Simulation summary

α-cristobalite SiO2(101) with 4.9 single silanols per nm², band of the antisymmetric C-H stretch of CH2 bonded to two C (2 modes per cell) at the reacting site after the step O-H* + SiMe3(NC4H8) → O-SiMe2(NC4H8)* + CH4, 1.6 nm² cell / rev-vdW-DF2 (remark: not checked against measurements; the product may have lower forms) / infrared band strength per cell for out-of-plane polarisation: 20 km/mol